Calculated properties

ZrIr4Sn6 [I-42m, tetragonal], (001) surface plane, d_slab = 4.8 Å by SOGGA => workfunction 4.55 eV
Ba3Si2As4 [C2/c, monoclinic] by hybrid DFT (HSE06) => closest atom–atom distance 2.354 Å
TaWCo4 [P63mc, hexagonal], (10-10) surface plane, d_slab = 4.0 Å by DFT (r2SCAN) => net spin moment 1.16 Bohr magnetons per atom
Ti2MoRu [P4/mmm, tetragonal], neutral Mo_Ti, 32-atom supercell, referenced to the pure elements by DFT (r2SCAN) => formation energy E_f 0.44 eV
fergusonite gadolinium tantalate [C2/c, monoclinic] by HSEsol => calculated widest DOS gap near the Fermi level E_F 5.548 eV, calculated E_gap (HOMO-LUMO) 5.548 eV, largest on-site spin moment 6.935 Bohr magnetons
ZrU3S4Se4 [Pm, monoclinic] by HSE12s (remark: doubtful: it includes the strain energy of another functional's geometry) => mixing energy relative to USSe and ZrSSe in the Pnma structure 12.08 meV/atom
Mg3Y3PtSi2 [P-62m, hexagonal], (10-10) surface plane, d_slab = 6.2 Å by SCAN+rVV10 => average DOS within approximately ±0.2 eV of the Fermi level 0.426 states/eV per atom
Ti4SnC2Se [P-6m2, hexagonal], (11-20) surface plane, d_slab = 4.8 Å by PET-OMat-S (machine-learned potential) => surface energy per unit area 1.87 J/m^2